Within DFT (PBE), cubic NiSiC [F-43m, No. 216] is found to have an E_f of 0.8 eV/atom. orthorhombic ordered Ge0.75Si0.25O2 [Pmm2, No. 25] was studied in r2SCAN+rVV10, where its E_f equals -2.2 eV/atom. trigonal PbSn2C3 [P3m1, No. 156] was studied in DFT (r2SCAN), where its E_f equals 0.9 eV/atom. Within DFT (PBEsol), hexagonal SnReS2Se2 [P-6m2, No. 187] (remark: doubtful: it includes the strain energy of another functional's geometry) is found to have an E_f of -0.1 eV/atom. Within DFT (LDA), trigonal VSnS4 [P-3m1, No. 164] (remark: doubtful: it includes the strain energy of another functional's geometry) is found to have an E_f of -0.7 eV/atom. Within PBE+U, Ni6GeO8 [P63mc] is found to have an E_f of -0.9 eV/atom. monoclinic Bi2Sb2Se3Te3 [Cm, No. 8] was studied in DFT (LDA) (remark: doubtful: it includes the strain energy of another functional's geometry), where its E_f equals -0.2 eV/atom. Within MS2, rhombohedral ScY2AlO6 [R3, No. 146] (remark: doubtful: it includes the strain energy of another functional's geometry) is found to have an E_f of -3.5 eV/atom. Within MACE-MPA-0 (machine-learned potential), rhombohedral B6N5Sb [R32, No. 155] (remark: doubtful: it includes the strain energy of another functional's geometry) is found to have an E_f of -0.3 eV/atom. Within MACE-MPA-0+D3(BJ) (machine-learned potential), In2GaAlN4 [P3m1] (P3m1 order with 10% unlike pairs) is found to have an E_f of -0.5 eV/atom. Within PET-OMat-S (machine-learned potential), Nb3Co [Pm-3n] is found to have an E_f of 0.0 eV/atom. monoclinic Mg2GeSiN4 [Pc, No. 7] was studied in DFT (PBE) (remark: doubtful: it includes the strain energy of another functional's geometry), where its E_f equals -0.8 eV/atom. Within DFT (PBE), orthorhombic Er3Mn8B6 [Fmmm, No. 69] is found to have an E_f of -0.3 eV/atom. monoclinic ordered Co3As0.5P0.5 [C2, No. 5] was studied in PET-OMat-S (machine-learned potential), where its E_f equals -0.2 eV/atom. Hg4SeTe3 [R-3m] was studied in DFT (PBEsol), where its E_f equals -0.2 eV/atom. Within r2SCAN+rVV10+SOC, rhombohedral SbTaC2 [R3m, No. 160] (remark: doubtful: it includes the strain energy of another functional's geometry) is found to have an E_f of 0.5 eV/atom.